First-principles data

Within HSE06-D3(BJ)//r²SCAN+rVV10, the reaction Mo(CO)3(cht·H)* + H2 → MoH(CO)3* + cht·H2 on amorphous SiO2 with 4.1 OH per nm², carrying the product of O-H* + Mo(cht)(CO)3 → O-Mo(CO)3(cht·H)* (1.45 nm² periodic slab model) (remark: not checked against measurements; one patch of a glass that a learned potential made; the slab has a lower form) is found to have an activation barrier (from the adsorbed state) of 1.14 eV, a transition-state energy (relative to the separated reactants) of 0.97 eV, a reaction energy (from the separated reactants to the adsorbed products) of -0.02 eV, a reaction energy (from the separated reactants to the separated products) of 1.15 eV, a reaction energy (from the separated reactants to the separated products, with the surface annealed) of 0.80 eV and a desorption energy of the gaseous product of 1.17 eV.

Within ωB97M-V//r²SCAN+rVV10, the reaction O-H* + O-HfCl3* → (O)2HfCl2* + HCl (later ligand exchange; following O-H* + HfCl4 → O-HfCl3* + HCl; the grafted Hf is bonded to one O and one OH of the surface) on silicon (100)-(2×1) surface passivated with one OH and one H per dimer, OH groups in a line on one side of the dimer row (1.18 nm² simulation cell) (remark: r2SCAN+rVV10 missed its lab check on barriers) is found to have an activation barrier of 0.79 eV, a reverse barrier (from the adsorbed products) of 0.41 eV and an overall barrier (largest rise from any state to a later one, desorption included) of 0.84 eV.